Simulation summary

With r2SCAN, we obtain for AlCo5Fe2B2 [P4/mbm, tetragonal] a m(Fe) of 3.19 μB, a m(Al) of -0.06 μB and a m(B) of -0.09 μB. With r2SCAN, we obtain for Sc2CoIO8 [Cmmm, orthorhombic] an electron effective mass mn* (density of states) of 15 mₑ, an effective DOS Nc (T = 300 K) of 1.4e+21 per cm³, a separation between the lowest conduction band and the next one of the same spin of 0.14 eV, a hole mass of 7.6 mₑ, a hole DOS effective mass of 13 mₑ and an effective density of states for holes at T = 300 K of 1.2e+21 per cm³. Calculations on CePa2O7 [R-3m] with r2SCAN shifted to the HSE06 gap yield a refractive index for 589 nm light polarised normal to the c axis of 2.39 and a refractive index nc at 589 nm of 2.49. Calculations on In5CaO8 [F-43m, cubic] with r2SCAN yield a mean Bader charge on calcium atoms of 1.59 e, a mean Bader charge on indium atoms of 1.82 e and a mean Bader charge on oxygen atoms of -1.33 e. Calculations on Al2Pt2NiFeTi2 [P-4m2, tetragonal] with r2SCAN yield an avg. Bader vol. (Ti) of 9.2 Å3, an avg. Bader vol. (Fe) of 14.7 Å3, an avg. Bader vol. (Ni) of 14.9 Å3, an avg. Bader vol. (Pt) of 25.3 Å3 and an avg. Bader vol. (Al) of 6.4 Å3. With r2SCAN with spin–orbit coupling, we obtain for CuSbOS [Pbcm, orthorhombic] a valence-band spin splitting of 0.00 meV, a k-linear spin-splitting coefficient of the valence band of 0.00 eV Å, an energy separation of the spin-split conduction bands of 0.00 meV and a CB spin-splitting coefficient α of 0.00 eV Å. Calculations on CuPd4Co [P4/mmm, tetragonal] with HSE06 yield a computed energy gap of 0.00 eV. With r2SCAN, we obtain for Ni2Nb3 [I4/mmm, tetragonal] a real part of the dielectric function at 633 nm of 5.0 and an Im(ε) at 633 nm of 29. With r2SCAN+rVV10, we obtain for SnCu2BaSe3S [P1, triclinic] a Vzz(S) of 11.0 ×10²¹ V/m², a S-site field-gradient asymmetry parameter of 0.71, a magnitude of the S quadrupole coupling constant of 18.5 MHz and a highest-frequency S NQR line of 9.97 MHz. Calculations on PuYRb2Se4 [P2/m, monoclinic] with r2SCAN+rVV10 yield a Rb 4p electron count per atom (filled states) of 6.0, a Rb 4p-band center vs. VBM (occupied states) of -11.50 eV, an Y 4d electron count per atom (filled states) of 1.7, a Pu 6d electron count per atom (filled states) of 2.0, a Pu 5f electron count per atom (filled states) of 5.3 and a Pu 5f-band center vs. VBM (occupied states) of -0.78 eV. Calculations on IrHfCaO6 [P-31c, trigonal] with r2SCAN with spin–orbit coupling yield a magneto-crystalline anisotropy energy density K_MCA of 10.4 MJ/m³ and a magnetocrystalline energy of 7.8 meV per magnetic atom. Calculations on PtPd4Mg [Cmmm, orthorhombic] with r2SCAN yield a mean Bader charge on magnesium atoms of 1.64 e, a mean Bader charge on palladium atoms of -0.22 e and a mean Bader charge on platinum atoms of -0.76 e. Calculations on Ba2MgPt3Sn4 [P-4m2] with r2SCAN yield a Ba 5p electron count per atom (filled states) of 6.0, an occupied Ba 5p band center relative to the Fermi level of -13.36 eV, a Pt 5d electron count per atom (filled states) of 9.2, an occupied Pt 5d band center relative to the Fermi level of -3.15 eV, a Sn 5s electron count per atom (filled states) of 1.6 and an occupied Sn 5s band center relative to the Fermi level of -7.41 eV. With r2SCAN, we obtain for AlGa5Zn [P4/mmm, tetragonal] a width of the hyperbolic region of 0.00 eV and a ⟨ε2^inter⟩ (800–2500 nm) of 80. With r2SCAN+U, we obtain for ZrFeSr2O6 [P4/mmm, tetragonal] an avg. Bader vol. (Sr) of 16.4 Å3, an avg. Bader vol. (Fe) of 7.0 Å3, an avg. Bader vol. (Zr) of 9.4 Å3 and an avg. Bader vol. (O) of 13.3 Å3. With r2SCAN, we obtain for Y3MgRuIr2Zn2 [Amm2] a single-crystal elastic constant C44 of 40.5 GPa, a single-crystal elastic constant C55 of 55.6 GPa and a single-crystal elastic constant C66 of 58.6 GPa. Calculations on Ca3LaPt4 [P4/mmm] with r2SCAN yield a reflectivity at 450 nm of 48 %, a reflectivity at 550 nm of 61 %, a reflectivity at 633 nm of 65 % and a reflectivity at 650 nm of 65 %. With r2SCAN, we obtain for CrLiCsO4 [P21/c, monoclinic] a single-crystal elastic constant C44 of 16.0 GPa, a single-crystal elastic constant C55 of 12.2 GPa, a single-crystal elastic constant C66 of 7.3 GPa, a single-crystal elastic constant C15 of -4.5 GPa, a single-crystal elastic constant C25 of 0.5 GPa and a single-crystal elastic constant C35 of -0.3 GPa. Calculations on LaYMg2 [P4/mmm] with r2SCAN yield a mean atomic volume of 29.6 A^3/atom. With r2SCAN+U, we obtain for GaNiLa2O6 [P21/c, monoclinic] a magnitude of the Ni quadrupole coupling constant of 15.2 MHz, a highest-frequency Ni NQR line of 7.62 MHz, a Vzz(Ga) of -5.92 ×10²¹ V/m², a Ga-site field-gradient asymmetry parameter of 0.13, a magnitude of the Ga quadrupole coupling constant of 24.5 MHz and a highest-frequency Ga NQR line of 12.3 MHz. With r2SCAN+U, we obtain for RbFePaO5 [C2/c] a Rb 4p electron count per atom (filled states) of 6.0, a Rb 4p-band center vs. VBM (occupied states) of -8.74 eV, a Fe 3d electron count per atom (filled states) of 5.7, a Fe 3d-band center vs. VBM (occupied states) of -4.98 eV, a Pa 6d electron count per atom (filled states) of 1.6 and a Pa 6d-band center vs. VBM (occupied states) of -3.08 eV. With r2SCAN, we obtain for La3Mg2Pd4 [C2/m] a L* value of 75, a color coordinate a* of 2, a CIELAB yellow-blue coordinate b* of 5 and a C* of 6. With r2SCAN+rVV10, we obtain for C11H16ClNO2 [P-1, triclinic] an electron effective mass mn* (density of states) of 20 mₑ, an effective DOS Nc (T = 300 K) of 2.3e+21 per cm³, an energy of the next conduction band above the lowest one of 0.00 eV, a hole mass of 5.8 mₑ, a hole DOS effective mass of 7.4 mₑ and an effective density of states for holes at T = 300 K of 5e+20 per cm³. Calculations on LaCrAs2O8 [P-3m1, trigonal] with r2SCAN+U yield an avg. Bader vol. (La) of 18.8 Å3, an avg. Bader vol. (Cr) of 7.8 Å3, an avg. Bader vol. (As) of 7.5 Å3 and an avg. Bader vol. (O) of 15.3 Å3. Calculations on ErGdO2Se [P3m1, trigonal] with r2SCAN yield a mean atomic volume of 17.3 A^3/atom. With r2SCAN, we obtain for Mn8TiZr3 [P3m1, trigonal] a fractional change in magnetic moment per fractional change in volume of 1.31 and a bulk modulus of 83.6 GPa. Calculations on WP4O13 [P-1, triclinic] with HSE06 yield a computed minimum direct band gap of 3.37 eV, a computed electronic band gap Eg with SOC included of 3.29 eV and a computed direct gap Eg,dir with spin-orbit coupling included of 3.29 eV. With r2SCAN, we obtain for CuIrZr2 [Fm-3m, cubic] a Zr 4d electron count per atom (filled states) of 3.1, an occupied Zr 4d band center relative to the Fermi level of -2.76 eV, an Ir 5d electron count per atom (filled states) of 7.9, an occupied Ir 5d band center relative to the Fermi level of -3.51 eV, a Cu 3d electron count per atom (filled states) of 9.7 and an occupied Cu 3d band center relative to the Fermi level of -3.41 eV. Calculations on MnAg3F6 [P21/c, monoclinic] with r2SCAN+U yield a total magnetic moment per atom of 0.40 μ_B/atom. With r2SCAN, we obtain for Nd2V2O4(SeO3)4·H2O [C2/c, monoclinic] a splitting of the top two valence bands of 0.00 eV. With r2SCAN+rVV10, we obtain for ZnF6 [P-1, triclinic] an electron effective mass mn* (density of states) of 2.9 mₑ, an effective DOS Nc (T = 300 K) of 1.3e+20 per cm³, an energy of the next conduction band above the lowest one of 0.48 eV, a hole mass of 3.2 mₑ, a hole DOS effective mass of 15 mₑ and an effective density of states for holes at T = 300 K of 1.4e+21 per cm³. With r2SCAN, we obtain for AlAgFr2F6 [Fm-3m, cubic] a single-crystal elastic constant C11 of 51.5 GPa, a single-crystal elastic constant C12 of 49.9 GPa and a single-crystal elastic constant C44 of 19.8 GPa.